Simulation summary

DFT-r2SCAN gives F4IRb (C2/c) an electron DOS mass mde of 2.5 mₑ, a NC (300 K) of 9.7e+19 cm^-3, an energy of the next conduction band above the lowest one of 0.11 eV, a valence-band hole effective mass of 5.1 mₑ, a valence band DOS mass of 12 mₑ and a 300 K effective density of valence-band states NV of 1.1e+21 cm^-3.